First-principles data

## Hf(NEtMe)4 adsorbed on fluorinated bixbyite Y2O3(111), with 3.1 bridging F per nm², molecular adsorption, coverage 0.52 nm⁻²
r2SCAN+rVV10 results
d_min(N_ads-Y_surf): 2.58 Å
d_min(Hf_ads-O_surf): 2.18 Å
maximum change in Hf–N bond length upon adsorption: 0.129 Å
maximum change in C–N bond length upon adsorption: 0.026 Å
largest Δd(C-C) on adsorption: -0.011 Å